Calculated properties

r2SCAN gives a neutral boron interstitial defect in Ti6NO2 (space group P-31m) (27-atom simulation cell, with respect to the elemental phases) a formation energy of -0.5 eV. MS2 gives a (100)-oriented surface of ordered InP0.8As0.2 (space group I-4) (film 18.7 angstroms in thickness) an electron affinity of 3.6 eV. r2SCAN predicts that platinum on the aluminum site (site 2 of 2) in D022 titanium trialuminide (site fraction 1/27) has a density of states within about 0.4 eV of the Fermi level of 0.500 states/eV per atom. r2SCAN predicts that carbon on the nitrogen site in ZrBaN2 (space group I-42d) (6.25% C doping) has a net spin moment of the cell of 0.999 μB and a largest spin moment on one atom of 0.301 μB.